DFT results

formula & symmetry & theory & remark & excess enthalpy over a mechanical mixture of C222 TiSi$_2$O$_6$ and C222 TiC$_2$O$_6$ [meV/atom] \\
\hline
TiSiCO6 & P2 & GGA-PBE & doubtful: the cell and its end members may not have kept one structure & 2.891 \\